According to HSE06 hybrid DFT, V_O–N complex near the a-HfO₂/a-InGaZn₄O₇ interface (0.9 Å deep in a-InGaZn₄O₇, measured from interface 2) (remark: one site in one model; a metastable level; the glass itself may hold the carrier; this method missed its lab check) has a (0/-1) charge transition level above the a-InGaZn₄O₇ VBM of 1.53 eV.

At the HISS level, a-Al₂O₃/a-InGaZn₄O₇ interface with a nearby oxygen vacancy (1.0 Å deep in a-InGaZn₄O₇, measured from interface 1) (remark: one site in one model; the glass itself may hold the carrier; a lower structure may be missing; the same calculation in HSE06 missed its lab check) shows a (+2/0) charge transition level above the a-InGaZn₄O₇ VBM of 3.02 eV.